{"formula": "O-precovered Ru(0001) (θ = 0.25 ML, hcp hollows, 2×2 structure)", "case": "reaction [C6H6N]* + MoO2Cl2 → Cl* + [C6H6N]MoO2Cl* at a full inhibitor layer of aniline (bound by aniline → C6H6N* + ½ H2; 4.0 per nm²), 1.76 nm² periodic slab model", "xc": "rev-vdW-DF2//r2SCAN+rVV10", "remark": "not checked against measurements", "energy of the adsorbed products relative to the separated reactants [eV]": 0.81}